ωB97M-V/SMD//B3LYP-D4 run on the aqueous cleavage of the W-O bond of WO2(OH)-OWO2OH (a cluster model of WO3) by water, no further explicit waters, etchant at 1 mol/L, hydrolysis (remark: this method missed its lab check; includes the metal's uptake of water; the metal may hold too few waters; forms with a further bridge, which can be much lower, were left out) finished: Gibbs free energy of association of the separated reactants into the reactant complex at 25 °C = -0.4 kJ/mol, Gibbs energy of the activated complex for tungsten–oxygen bond rupture minus that of the isolated reactants at 25 °C = 25.0 kJ/mol, G_rel of the product complex (25 °C, reference: infinitely separated reactants) = 23.1 kJ/mol
DLPNO-CCSD(T)/CBS//B3LYP-D4 plus ωB97M-V/SMD solvation run on cleavage of the Si–N bond of the silicon nitride cluster model Si(NH2)2(OH)-NHSiH3 by HF in aqueous solution, 1 further explicit water, etchant at 1 mol/L, associative path (remark: this method missed its lab check) finished: Gibbs free energy of association of the separated reactants into the reactant complex at 25 °C = 11.7 kJ/mol, Gibbs free energy of the first transition state (Si-F bond formation) relative to the separated reactants at 25 °C = 21.1 kJ/mol, ΔG of the first intermediate (adduct) vs. separated reactants at 25 °C = -53.7 kJ/mol, Gibbs energy ΔG at 25 °C of transition state 2 (2 hydrogen transfers) referenced to infinitely separated reactants = 24.4 kJ/mol, Gibbs free energy of the second intermediate (adduct) relative to the separated reactants at 25 °C = -1.3 kJ/mol, ΔG(separated reactants → Si-N cleavage TS3) at 25 °C = 8.5 kJ/mol
r²SCAN-D4/SMD//B3LYP-D4 run on Si-Si bond cleavage in Si(SiH3)(OH)2-SiH3 (a cluster model of silicon) by F⁻ in aqueous solution, 6 further explicit waters, etchant at 1 mol/L, associative path (remark: this method missed its lab check) finished: Gibbs free energy of association of the separated reactants into the reactant complex at 25 °C = -4.8 kJ/mol, Gibbs free energy of the first transition state (Si-F bond formation) relative to the separated reactants at 25 °C = 30.9 kJ/mol, ΔG of the first intermediate (adduct) vs. separated reactants at 25 °C = 14.9 kJ/mol, ΔG(TS2, Si–Si cleavage) vs. separated reactants at 25 °C = 36.9 kJ/mol, Gibbs energy of the 2nd intermediate with respect to the infinitely separated reactants at 25 °C (bond ruptured, new group attached to the centre) = 13.7 kJ/mol, G(TS3, H transfer) − G(isolated reactants) at 25 °C = 8.6 kJ/mol
ωB97M-V/C-PCM//B3LYP-D4 run on the aqueous cleavage of the Ge-H bond of GeH(SiH3)2-H (a cluster model of SiGe) by water (helped by NH3), 3 further explicit waters, etchant at 1 mol/L, direct path with no adduct (remark: this method missed its lab check) finished: Gibbs free energy of association of the separated reactants into the reactant complex at 25 °C = 36.2 kJ/mol, Gibbs free energy of activation for Ge–O bond formation, Ge–H bond cleavage and H transfer at 25 °C relative to the separated reactants = 150.6 kJ/mol, G_rel of the product complex (25 °C, reference: infinitely separated reactants) = 35.5 kJ/mol
ωB97M-V/C-PCM//B3LYP-D4 run on OH⁻/N(CH3)4⁺ attack on the Si–N bond of Si(OSiH3)2(NH2)–NHSiH3 (SiON cluster model) in water, 3 further explicit waters, etchant at 1 mol/L, its parts already together, associative path (remark: this method missed its lab check) finished: Gibbs free energy of association of the separated reactants into the reactant complex at 25 °C = 30.8 kJ/mol, Gibbs free energy of the first transition state (Si-O bond formation) relative to the separated reactants at 25 °C = 45.6 kJ/mol, Gibbs energy of the addition intermediate at 25 °C measured from the isolated reactants = -1.8 kJ/mol, G(TS2) − ΣG(isolated reactants) for Si–N bond breaking with 2 H transfers at 25 °C = 26.4 kJ/mol, G_rel of the product complex (25 °C, reference: infinitely separated reactants) = -41.0 kJ/mol
r²SCAN-D4/SMD//B3LYP-D4 run on NH2O⁻-mediated Ge–Si bond scission in the SiGe model cluster Ge(SiH3)3-SiH3 in water, 3 further explicit waters, etchant at 1 mol/L, direct path with no adduct (remark: this method missed its lab check) finished: Gibbs free energy of association of the separated reactants into the reactant complex at 25 °C = 28.1 kJ/mol, Gibbs free energy of the intermediate (bond cleaved, new group on the central atom) relative to the separated reactants at 25 °C = 129.3 kJ/mol, Gibbs free energy of TS2 (Ge–O bond formation with H transfer) relative to the separated reactants at 25 °C = 133.9 kJ/mol, G_rel of the product complex (25 °C, reference: infinitely separated reactants) = 60.1 kJ/mol
ωB97M-V/SMD//B3LYP-D4 run on reaction of H3O⁺(aq) with the SiO2 model cluster Si(OH)2F-OSi(OH)3 that hydrolyzes the Si–O bond, 4 further explicit waters, etchant at 1 mol/L, associative path (remark: this method missed its lab check; probably too high, as the hydronium must stay beside the bond) finished: Gibbs free energy of association of the separated reactants into the reactant complex at 25 °C = 15.7 kJ/mol, Gibbs free energy of the first transition state (Si-O bond formation) relative to the separated reactants at 25 °C = 45.8 kJ/mol, Gibbs free energy of the second intermediate (adduct) relative to the separated reactants at 25 °C = 58.6 kJ/mol, G(TS3, H transfer) − G(isolated reactants) at 25 °C = 68.2 kJ/mol, G(INT3, adduct) − G(separated reactants) at 25 °C = 63.8 kJ/mol, relative Gibbs energy of TS4 (Si-O bond breaking, 25 °C, separated reactants set to zero) = 64.2 kJ/mol
r²SCAN-D4/SMD//B3LYP-D4 run on the aqueous cleavage of the Si-N bond of SiH(OH)2-NHSiH3 (a cluster model of silicon nitride) by H3PO4 with H3O⁺, 3 further explicit waters, etchant at 1 mol/L, its parts already together, associative path (remark: this method missed its lab check) finished: Gibbs free energy of association of the separated reactants into the reactant complex at 25 °C = 17.8 kJ/mol, ΔG‡(TS1) vs. separated reactants (Si–O formation + H transfer, 25 °C) = 16.9 kJ/mol, Gibbs energy of the addition intermediate at 25 °C measured from the isolated reactants = 0.0 kJ/mol, relative free energy of TS2 at 25 °C (Si-N cleavage, separated reactants taken as zero) = 9.2 kJ/mol, G_rel of the product complex (25 °C, reference: infinitely separated reactants) = -50.3 kJ/mol
ωB97M-V/C-PCM//B3LYP-D4 run on the aqueous cleavage of the Ge-H bond of GeH(SiH3)2-H (a cluster model of SiGe) by water (helped by H3PO4), 3 further explicit waters, etchant at 1 mol/L, direct path with no adduct (remark: this method missed its lab check) finished: Gibbs free energy of association of the separated reactants into the reactant complex at 25 °C = 37.4 kJ/mol, Gibbs free energy of activation for Ge–O bond formation, Ge–H bond cleavage and H transfer at 25 °C relative to the separated reactants = 152.5 kJ/mol, G_rel of the product complex (25 °C, reference: infinitely separated reactants) = 39.8 kJ/mol
PBE0-D3(BJ)/SMD//B3LYP-D4 run on wet-etch cleavage of the Si-C bond of SiF3-C6H5 by HF2⁻ in water (cluster stand-in for an as-deposited or plasma-exposed low-k film), 3 further explicit waters, etchant at 1 mol/L, associative path (remark: this method missed its lab check) finished: Gibbs free energy of association of the separated reactants into the reactant complex at 25 °C = 29.8 kJ/mol, ΔG of the first intermediate (adduct) vs. separated reactants at 25 °C = -5.7 kJ/mol, Gibbs free energy of TS2 (Si–F bond formation with H transfer) relative to the separated reactants at 25 °C = 25.2 kJ/mol, Gibbs free energy of the second intermediate (adduct) relative to the separated reactants at 25 °C = 13.9 kJ/mol, Gibbs free energy of TS3 relative to separated reactants, Si-C cleavage with H transfer, at 25 °C = 82.4 kJ/mol, G_rel of the product complex (25 °C, reference: infinitely separated reactants) = -98.9 kJ/mol
r²SCAN-D4/SMD//B3LYP-D4 run on Ge–F bond cleavage in Ge(OH)3-F by HF in aqueous solution, 3 further explicit waters, etchant at 1 mol/L, associative path (remark: this method missed its lab check) finished: Gibbs free energy of association of the separated reactants into the reactant complex at 25 °C = 12.1 kJ/mol, ΔG‡(TS1) vs. separated reactants (Ge–F formation + H transfer, 25 °C) = 16.8 kJ/mol, Gibbs energy of the addition intermediate at 25 °C measured from the isolated reactants = -9.5 kJ/mol, free energy of the second transition state (Ge–F bond breaking and hydrogen transfer) with respect to the isolated reactants at 25 °C = 17.5 kJ/mol, G_rel of the product complex (25 °C, reference: infinitely separated reactants) = 12.1 kJ/mol
ωB97M-V/C-PCM//B3LYP-D4 run on aqueous reaction of the OH⁻ ion with Sc(OH)2(H2O)–OSi(OH)3 (a molecular model of scandium silicate) to cleave the Sc–O linkage, 3 further explicit waters, etchant at 1 mol/L, hydrolysis (remark: this method missed its lab check; includes the metal's uptake of water; the metal may hold too few waters; forms with a further bridge, which can be much lower, were left out) finished: Gibbs free energy of association of the separated reactants into the reactant complex at 25 °C = -90.1 kJ/mol, Gibbs energy of the activated complex for scandium–oxygen bond rupture minus that of the isolated reactants at 25 °C = -42.7 kJ/mol, G_rel of the product complex (25 °C, reference: infinitely separated reactants) = -77.2 kJ/mol
LC-ωPBE-D3(BJ)/SMD//B3LYP-D4 run on Si–N bond cleavage by aqueous H2F3⁻ in the silicon nitride cluster model Si(NHSiH3)(NH2)2-NH2, 3 further explicit waters, etchant at 1 mol/L, associative path (remark: this method missed its lab check) finished: Gibbs free energy of association of the separated reactants into the reactant complex at 25 °C = -6.4 kJ/mol, Gibbs free energy of the first transition state (Si-F bond formation) relative to the separated reactants at 25 °C = 15.9 kJ/mol, ΔG of the first intermediate (adduct) vs. separated reactants at 25 °C = -44.5 kJ/mol, Gibbs free energy of the second intermediate (adduct) relative to the separated reactants at 25 °C = -44.4 kJ/mol, free energy of the second transition state (Si–N bond breaking and hydrogen transfer) with respect to the isolated reactants at 25 °C = -15.7 kJ/mol, G_rel of the product complex (25 °C, reference: infinitely separated reactants) = -99.7 kJ/mol
ωB97M-V/C-PCM//B3LYP-D4 run on OH⁻-mediated Si–Ge bond scission in the SiGe model cluster SiH(GeH3)(SiH3)-GeH3 in water, 3 further explicit waters, etchant at 1 mol/L, associative path (remark: this method missed its lab check) finished: Gibbs free energy of association of the separated reactants into the reactant complex at 25 °C = 38.0 kJ/mol, Gibbs free energy of the first transition state (Si-O bond formation) relative to the separated reactants at 25 °C = 43.3 kJ/mol, ΔG of the first intermediate (adduct) vs. separated reactants at 25 °C = 15.4 kJ/mol, Gibbs energy of the 2nd intermediate with respect to the infinitely separated reactants at 25 °C (bond ruptured, new group attached to the centre) = 16.8 kJ/mol, G(TS3, H transfer) − G(isolated reactants) at 25 °C = 23.3 kJ/mol, G_rel of the product complex (25 °C, reference: infinitely separated reactants) = -44.3 kJ/mol
ωB97M-V/C-PCM//B3LYP-D4 run on aqueous scission of the silicon–oxygen bond in Si(OSiH3)F2-OSiH3 (a molecular model for SiO2) by H3PO4 in the presence of H3O⁺, 3 further explicit waters, etchant at 1 mol/L, its parts already together, associative path (remark: this method missed its lab check) finished: Gibbs free energy of association of the separated reactants into the reactant complex at 25 °C = 46.4 kJ/mol, Gibbs free energy of the first transition state (Si-O bond formation) relative to the separated reactants at 25 °C = 93.0 kJ/mol, Gibbs free energy of the second intermediate (adduct) relative to the separated reactants at 25 °C = 63.5 kJ/mol, G(INT3, adduct) − G(separated reactants) at 25 °C = 82.0 kJ/mol, ΔG(separated reactants → Si-O cleavage TS3) at 25 °C = 82.4 kJ/mol
r²SCAN-D4/SMD//B3LYP-D4 run on the aqueous cleavage of the Si-O bond of Si(OH)F2-OSiH3 (a cluster model of SiO2) by acid hydrolysis with H3O⁺, 2 further explicit waters, etchant at 1 mol/L, associative path (remark: this method missed its lab check; probably too high, as the hydronium must stay beside the bond) finished: Gibbs free energy of association of the separated reactants into the reactant complex at 25 °C = 23.7 kJ/mol, Gibbs free energy of the first transition state (Si-O bond formation) relative to the separated reactants at 25 °C = 56.7 kJ/mol, ΔG of the first intermediate (adduct) vs. separated reactants at 25 °C = 49.3 kJ/mol, relative free energy of the second transition structure (H transfer) at 25 °C, with the sum of the isolated reactants set to zero = 70.1 kJ/mol, Gibbs free energy of the second intermediate (adduct) relative to the separated reactants at 25 °C = 66.3 kJ/mol, G(TS3, H transfer) − G(isolated reactants) at 25 °C = 68.4 kJ/mol
LC-ωPBE-D3(BJ)/SMD//B3LYP-D4 run on the aqueous cleavage of the Ti-N bond of Ti(OH)3-NHTi(OH)3 (a cluster model of the oxidised surface of a nitride of Ti) by HF2⁻ with NH4⁺, 3 further explicit waters, etchant at 1 mol/L, its parts already together, a path on which the metal first binds the new group (remark: this method missed its lab check; includes the metal's uptake of water; the metal may hold too few waters; forms with a further bridge, which can be much lower, were left out) finished: Gibbs free energy of association of the separated reactants into the reactant complex at 25 °C = -28.8 kJ/mol, Gibbs free energy of the first transition state (Ti-F bond formation) relative to the separated reactants at 25 °C = -15.4 kJ/mol, ΔG of the first intermediate (bond unbroken, new non-aqua ligand on the metal) vs. separated reactants at 25 °C = -63.0 kJ/mol, ΔG(separated reactants → transition state 2) for forming the Ti–F bond at 25 °C = -41.2 kJ/mol, Gibbs free energy change at 25 °C from the separated reactants to the second intermediate, with the bond intact and a new non-water ligand on the metal center = -82.6 kJ/mol, G_rel of the product complex (25 °C, reference: infinitely separated reactants) = -139.3 kJ/mol